DFT results

| formula | case | theory | remark | result |
|---|---|---|---|---|
| gas-phase protolysis Ni(acac)2 + N2H4 → Ni(NH2NH)(acac) + Hacac | Hacac: acetylacetone (enol), acac: acetylacetonate | r²SCAN-D4//ωB97X-D3(BJ) | the same calculation in ωB97M-V missed its lab check on activation energies; a ground state's spin is unsure; spin-contaminated | TS enthalpy at 298 K relative to separated reactants (singlet pathway, step 1 of 2) 47.8 kJ mol⁻¹ |
| bimolecular gas-phase addition step NH₃ + MoO₂I₂ → Mo(NH₂O)(OH)I₂ | - | PW6B95-D3(BJ)//ωB97X-D3(BJ) | not checked against measurements; part of the path wasn't followed, so the barrier may be higher | ΔHTS (T = 298 K, triplet, step 2/2, rel. to separated reactants) 282.8 kJ mol⁻¹ |
| gas-phase reaction SiCl(CH3)3 + Si(NH2)(OSiH3)3 → Si(CH3)3(NHSi(OSiH3)3) + HCl | second reactant: a molecular model of an amino group on oxide; surface modeled: silicon oxynitride | PW6B95-D3(BJ)//ωB97X-D3(BJ) | not checked against measurements | TS enthalpy at 298 K relative to separated reactants (singlet pathway, step 2 of 2) 7.7 kJ mol⁻¹ |
| gas-phase silylation reaction WO₂Cl₂ + Si₂H₆ → WO₂(SiH₃)Cl + SiH₃Cl | - | CCSD(T)//ωB97X-D3(BJ) | not checked against measurements; DFT didn't confirm the whole path; part of the path wasn't followed, so the barrier may be higher; its basis overbinds saddles with such heavy atoms, so the barrier is probably too low | singlet TS enthalpy at 298 K with respect to the isolated reactants 138.8 kJ mol⁻¹ |